Crystal, Space group, Method, Incompressibility [GPa]
KSrHgAs, F-43m, PBEsol, 32
Ag2CdTiS2Se2, #42, SevenNet-l3i5 (machine-learned potential), 50
Pt2Zn2Sn, P-3m1, SevenNet-0 (machine-learned potential), 119
HfTaNb2N4, #99, PET-OMat-S (machine-learned potential), 288
MgThI4Br2, C2/m, rVV10, 13
PdPbBr6, #166, SevenNet-l3i5 (machine-learned potential), 14
CaLa2InS, #123, HSE06, 50
HfNbCu, #129, PBEsol, 150
RbCrSe2, #119, PBEsol, 31
ZnCdInPN4, #7, PET-OMat-S (machine-learned potential), 141
Ti6Mn3TlSn2, #65, PBEsol, 127
CdGa2GeO6, #164, SevenNet-l3i5+D3(BJ) (machine-learned potential), 82
W3Mo5, #229, r2SCAN, 292
Mg3Pt2Cu, #65, HSE06, 105
Cu2MnI4, #121, MACE-MPA-0 (machine-learned potential), 16
Mg2CdZnO4, #115, SevenNet-0 (machine-learned potential), 112
Ti2Mo2Pt, #139, PET-OMat-S (machine-learned potential), 193
Hg2SnPbAs4, #121, SevenNet-0 (machine-learned potential), 41
Na5LiTePo2, #44, PBEsol, 19
MoCoRh5In, #47, PET-OMat-S (machine-learned potential), 198
Pd4Al3Ga, #229, HSE06, 165
AgSn2Sb3, #9, PET-OMat-S (machine-learned potential), 37
Zr2Ti3Ir, #166, MACE-MPA-0 (machine-learned potential), 133
ZrPtRuZn, #216, HSE06, 198
Cs3KH3Br, #47, PBEsol, 12
NiFe5, #10, EAM (force field), 123
InGa4Al3As8, #160, PBEsol, 68
BaCaZnAs2, #36, PBEsol, 48
Co2LiSn, Fm-3m, PET-OMat-S (machine-learned potential), 121
Au2CuSbS4, #121, PBEsol, 78
CaLa2AuAl3Ge2, #38, PET-OMat-S (machine-learned potential), 66
Ca2CdAl7, #99, PET-OMAD-S (machine-learned potential), 56